Q: What does PBEsol give for a two-dimensional crystal of lead selenide (both in-plane lattice constants changed by +4.8%)?
A: The lowest Γ-point phonon frequency excluding acoustic modes (imaginary reported as negative) is -47.06 cm^-1.

Q: What does GW (G0W0@PBE) give for 3C-silicon carbide [F-43m, cubic]?
A: The theoretical band-gap energy is 2.25 eV.
Experimentally, SiC (F-43m) has a band gap of 2.39 eV (3C).

Q: What does r2SCAN+rVV10 give for MoNaS3 [Pm-3m, cubic]?
A: The electronic density of states near the Fermi level (within about 0.2 eV) is 0.477 states/eV per atom.

Task: estimate the PBEsol result for TaTi2HfN4 [P3m1, trigonal] ([0001]–[1-100] shear strain: +3.6%).
Answer: electronic density of states near the Fermi level (within about 0.4 eV) 0.372 states/eV per atom